Computed values

| Formula | Symmetry | System | Functional | Remark | Surface energy [J/m²] | experiment |
|---|---|---|---|---|---|---|
| WMoSi4 | P4/mmm, No. 123 | (110)-oriented surface, thickness t = 6.8 Å | PET-OMat-S (machine-learned potential) | - | 2.0 | - |
| TaNbAsP | Imm2, No. 44 | (010)-oriented surface, thickness t = 6.8 Å | DFT (PBE) | - | 2.4 | - |
| Ti2CuAl | Pmmm | (110) surface, 6.9 Å film | rev-vdW-DF2 | - | 1.9 | - |
| Ti3CN2 | P21/m, No. 11 | (100)-oriented surface, thickness t = 15.7 Å | MACE-MPA-0 (machine-learned potential) | - | 3.0 | - |
| MgCdZn2S4 | R3m, No. 160 | (11-20)-oriented surface, thickness t = 9.8 Å | DFT (PBEsol) | - | 0.5 | - |
| CsLuS2 | R-3m | (11-20) surface, 7.9 Å film | r2SCAN meta-GGA | - | 0.5 | - |
| Na4SSe | P4/mmm, No. 123 | (101)-oriented surface, thickness t = 3.8 Å | DFT (PBEsol) | - | 0.3 | - |
| C54 titanium digermanide | - | (001)-oriented surface, thickness t = 10.9 Å | DFT (PBE) | doubtful: it includes the strain energy of another functional's geometry | 1.5 | - |
| WTa | Cmmm, No. 65 | (100)-oriented surface, thickness t = 12.8 Å | EAM (force field) | - | 2.6 | - |
| Mg3Ru2 | P4132, No. 213 | (001)-oriented surface, thickness t = 5.2 Å | PET-MAD-S 1.6 (machine-learned potential) | - | 1.6 | - |
| YNbO4 (yttrium niobate) | P21, No. 4 | (001)-oriented surface, thickness t = 15.8 Å | SevenNet-l3i5 (machine-learned potential) | - | 1.6 | - |
| KH2N | P42/ncm, No. 138 | (100)-oriented surface, thickness t = 9.9 Å | r2SCAN meta-GGA | - | 0.1 | - |
| OsGa3 | P42/mnm, No. 136 | (001)-oriented surface, thickness t = 6.7 Å | r2SCAN meta-GGA | doubtful: it includes the strain energy of another functional's geometry | 2.0 | - |
| Al5P4As | I-4, No. 82 | (100)-oriented surface, thickness t = 4.4 Å | revPBE | doubtful: it includes the strain energy of another functional's geometry | 1.0 | - |
| PbCdTe2 | R-3m, No. 166 | (11-20)-oriented surface, thickness t = 6.7 Å | DFT-LDA | - | 0.5 | - |
| PdNiInSb | Pmn21, No. 31 | (100)-oriented surface, thickness t = 3.6 Å | r2SCAN meta-GGA | - | 0.8 | - |
| MnFeCo2 | Imm2, No. 44 | (010)-oriented surface, thickness t = 4.0 Å | MACE-MPA-0 (machine-learned potential) | - | 2.0 | - |
| Ti2SnN3Br | P4/mmm, No. 123 | (110)-oriented surface, thickness t = 8.6 Å | PET-OMat-S (machine-learned potential) | - | -0.3 | - |
| Li3As | Fm-3m | (110) surface, 19.5 Å film | vdW-DF | doubtful: it includes the strain energy of another functional's geometry | 0.8 | - |
| beta-cristobalite SiO2 | I-42d | (110) surface, 7.1 Å film | r2SCAN meta-GGA | - | 2.2 | SiO2 (phase not stated): mean surface energy = 0.287 J/m² |
| Hg2SSe | P3m1, No. 156 | (11-20)-oriented surface, thickness t = 6.4 Å | DFT (PBE) | doubtful: it includes the strain energy of another functional's geometry | 0.1 | - |
| ZrN | P63/mmc | (10-10) surface, 8.2 Å film | r2SCAN meta-GGA | doubtful: it includes the strain energy of another functional's geometry | 2.2 | - |
| MnCo | P-6m2, No. 187 | (11-20)-oriented surface, thickness t = 7.3 Å | DFT (PBEsol) | doubtful | 3.8 | - |
| PdAuSn2 | P-3m1, No. 164 | (11-20)-oriented surface, thickness t = 4.2 Å | MACE-MPA-0 (machine-learned potential) | - | 0.6 | - |
| TiVO4 | Cmmm, No. 65 | (010)-oriented surface, thickness t = 6.6 Å | vdW-DF2 | doubtful: it includes the strain energy of another functional's geometry | 0.4 | - |
| Al2GaP2As | P3m1, No. 156 | (11-20)-oriented surface, thickness t = 3.9 Å | SCAN | doubtful: it includes the strain energy of another functional's geometry | 0.7 | - |
| beta-MoGe2 | I4/mmm | (001) surface, 4.1 Å film | PET-OMAD-S (machine-learned potential) | - | 1.6 | - |
| W3Ge2Si4 | Fmm2, No. 42 | (100)-oriented surface, thickness t = 6.9 Å | DFT (PBE) | doubtful: it includes the strain energy of another functional's geometry | 2.0 | - |
| PtNiSi2 | Pmc21, No. 26 | (010)-oriented surface, thickness t = 11.6 Å | PET-OMat-S (machine-learned potential) | - | 1.8 | - |
| Li6TeO6 | R-3 | (10-11) surface, 5.0 Å film | PET-OMAD-S (machine-learned potential) | - | 0.6 | - |
| Ga2AlN3 | Imm2, No. 44 | (010)-oriented surface, thickness t = 4.8 Å | r2SCAN meta-GGA | doubtful: it includes the strain energy of another functional's geometry | 2.2 | - |
| bcc tantalum metal | - | (001)-oriented surface, thickness t = 4.9 Å | rVV10 | doubtful: it includes the strain energy of another functional's geometry | 2.8 | Ta (bcc, Im-3m): mean surface energy = 2.8 J/m² |